Calculated properties

AlH(Me-amd) adsorbed on the Al/Rh-terminated (110) surface of RhAl, Me-amd: N,N'-dimethylacetamidinate
functional: rev-vdW-DF2
minimum adsorbate–surface Al–Rh distance: 2.44 Å
nearest-neighbour distance from adsorbate Al to surface Al: 2.96 Å
minimum adsorbate–surface H–Rh distance: 1.65 Å
d(Al–N) in the adsorbate: 1.93 Å
longest intra-adsorbate C-N bond length: 1.45 Å
d(Al–C) in the adsorbate: 2.35 Å